Task: estimate the LAK on r²SCAN geometries result for an O atom (bonded to 2 Ga and 1 Zn at 1.84 to 1.92 Å) in amorphous gallium-zinc oxide (5:1 Ga:Zn) (defect-free quenched configuration #5) (remark: such values missed their lab check; a learned potential made the glass).
Answer: ¹⁷O quadrupolar coupling constant C_Q 4.54 MHz